First-principles data

Calculations on a neutral O vacancy in Sr2AlSbO6 (space group Fm-3m) (O-rich) with DFT-r2SCAN yield a formation energy E_f of 4.24 eV.